Computed values

[r2SCAN+rVV10] EtSH adsorbed on fluorinated bixbyite Y2O3(111), with 9.3 F per nm², coverage 0.52 per nm², intact (remark: one of several forms of this termination): net charge of the adsorbed species by Bader partitioning = 0.06 e, VL shift upon adsorption = -0.29 eV
[HSE06] C interstitial (C_i) near the interface, nitrided SiO₂ on 4H-SiC polar faces, 0.6 Å into the amorphous SiO2 from interface 2, the C face, (000-1), of 4H-SiC against nitrided SiO2, bonded to 1 C + 3 Si at charge +2, bonded to 1 C + 2 Si at charge -4 (remark: one site in one model; includes a wider rearrangement of the stack; its depth differs with its charge; this method missed its lab check): U_eff = E(q+1) + E(q−1) − 2E(q) at q = +1 = -0.35 eV
[TASK] vacant O site near the interface of SiO₂ on both polar faces of Al₀.₂₅Ga₀.₇₅N, 2.7 Å into the amorphous SiO2 from interface 2, the N face, (000-1), of Al0.25Ga0.75N against SiO2, at a site bonded to 2 Si (remark: one site in one model; includes a wider rearrangement of the stack; not converged with the cell's size; the same calculation in HSE06 missed its lab check): U_eff = E(q+1) + E(q−1) − 2E(q) at q = +1 = -1.77 eV
[HSE06 ΔSCF] Al2O3/SiO2 on Si(001), Si atom (bonded to 3 Si at 2.40 to 2.46 Å; 0.0 Å from the defect's centre; 0.2 Å into the Si from the Si/SiO2 interface at the channel's upper face) at a Si dangling bond (backed by three Si) (charge -1; 0.2 Å into the Si from the Si/SiO2 interface at the channel's upper face) in a stack (remark: atoms' shifts narrowly missed their lab check; one small model of the interface; the frozen core made Si's shifts 12% too large in test molecules): Si 2p core-level shift relative to the same atom in the defect-free structure = -1.55 eV
[rev-vdW-DF2] transition state for S diffusion into the stepped Mo(321) surface, 1.8 S atoms/nm², between its most stable site on the surface and that 2.15 to 4.3 Å deep (remark: the saddle leads to a state with a displaced host atom): maximum displacement of the host atoms = 1.99 Å, host-lattice strain energy = 6.35 eV
[binary-encounter-Bethe (BEB) theory on G0W0 levels//ωB97X-D3(BJ)] gaseous Si(iPr)F3, name: trifluoro(isopropyl)silane (remark: not checked against measurements): position of the maximum in the electron ionisation cross-section = 90 eV
[DD-r2SCAN] monoclinic ZrO₂ [P2₁/c, monoclinic], niobium atom occupying a zirconium lattice site complexed with a nitrogen atom occupying an oxygen lattice site, in its lowest form at each charge (remark: not checked against measurements): relaxation volume in charge state -1 with the Fermi level at the valence band maximum = 1.7 Å3, relaxation volume (charge state -1, electron reservoir at the CBM) = 1.4 Å3
[harmonic transition-state theory on rev-vdW-DF2] dissociation of adsorbed cyclo[C(CHCH₃)CH(O)CHCHCH] into cyclo[C(CHCH₂)CH(O)CHCHCH]* and H* on Rh(100) (remark: this method missed its lab check on barriers): lg(k_fwd/s⁻¹) at 200 °C = 10.0, lg(k_fwd/s⁻¹) at 300 °C = 10.4, lg(k_fwd/s⁻¹) at 400 °C = 10.8, log10 of the reverse rate coefficient in s⁻¹ per surface site at 300 °C, for unit coverages of the reacting species = 6.5
[ωB97M-V/C-PCM//B3LYP-D4] the aqueous cleavage of the Si-O bond of SiH(SiH3)2-OH (a cluster model of silicon) by acid hydrolysis with H3O⁺, 3 further explicit waters, etchant at 1 mol/L, associative path (remark: this method missed its lab check; probably too high, as the hydronium must stay beside the bond): activation free energy at 25 °C (largest rise from the reactants or any earlier minimum) = 50.1 kJ/mol, per-bond log10 TST rate (rate in s⁻¹) for 1 M etchant at T = 25 °C = 4.0
[PBE0-D3(BJ)//ωB97X-D3(BJ)] gas-phase formation of Ti(C₂H₅)₂Cl₂ and Zn(C₂H₅)Cl from Ti(C₂H₅)Cl₃ and Zn(C₂H₅)₂ via ligand exchange (remark: not checked against measurements; the saddle lies below the separated products; a lower saddle may exist): enthalpic barrier at 298 K from infinitely separated reactants along the singlet reaction path = -3.7 kJ/mol
[HSE06 on r2SCAN geometries] amorphous ternary oxide containing indium and gallium in a mole ratio of 2 to 1, In atom (with a share of the trapped electrons; neighbours O at 2.10, 2.17, 2.27 and 2.37 Å; nearest metal In at 2.97 Å; 1.59 Å from the defect) at an O vacancy with one H 4.1 Å away (charge -1; as H on metal; the missing O was bonded to 1 In and 2 Ga; the metals nearest to the vacant site are In at 1.6 Å, In at 1.6 Å, In at 2.9 Å, In at 3.2 Å and Ga at 3.5 Å) (remark: such values missed their lab check, which had only other elements; a learned potential made the glass; metals trap two of the electrons, and in HSE06 such forms are almost never as stable as charge +1): quadrupole coupling constant C_Q of ¹¹⁵In = 184 MHz, EFG asymmetry parameter η = 0.29
[LAK on r2SCAN geometries] amorphous ternary oxide containing gallium and zinc in a mole ratio of 2 to 1, O atom (neighbours Ga at 1.84 Å (which has 5 O), Ga at 1.86 Å (4 O), Ga at 1.96 Å (3 O); 2.85 Å from the defect) at an O vacancy (charge 0; the missing O was bonded to 3 Ga; nearest metals Ga at 1.5 Å, Ga at 1.9 Å, Ga at 2.2 Å, Ga at 3.1 Å and Zn at 3.4 Å) (remark: such values missed their lab check; a learned potential made the glass; includes a lasting rearrangement of the glass): ¹⁷O NMR quadrupolar coupling parameter C_Q = 5.76 MHz, EFG asymmetry parameter η = 0.14